SevenNet-l3i5 (machine-learned potential) gives ordered Nb<sub>4</sub>B<sub>2</sub>SnSe<sub>0.5</sub>S<sub>0.5</sub> [Imm2] a compression modulus of 110 GPa. r2SCAN+D3(BJ) predicts that GaInS<sub>3</sub> [P6<sub>1</sub>] has a formation enthalpy of -0.88 eV atom⁻¹. HSE06@PBE gives HfO<sub>4</sub>Sn [Pmn2<sub>1</sub>] a theoretical largest E<sub>g</sub> near the Fermi energy of 4.125 eV and a theoretical E<sub>LUMO</sub> − E<sub>HOMO</sub> of 4.125 eV. HSEsol predicts that the (100) surface of BaAu2InSn [I-4m2] (4.6 Å film) has a work function Φ of 3.64 eV.